Simulation summary

| Compound | System | Functional | Remark | Hf 4f7/2 chemical shift referenced to the substrate's own Hf 4f7/2 line [eV] |
|---|---|---|---|---|
| HfO₂ (amorphous, bare surface) | surface Hf atom (bonded to 5 O, and to Cl of the adsorbate; 1.7 Å below the adsorbate-free surface's top heavy atom) beside reacted HfCl4 (split into Cl3Hf (on Hf and O) and Cl (on Hf)), surface coverage 0.84 nm⁻² | HSE06 ΔSCF on r²SCAN+rVV10 geometries | its lab check passed, but had no case like this; one small patch, and a learned potential made the glass; other products may be lower; less sure for a transition metal in a compound | 0.29 |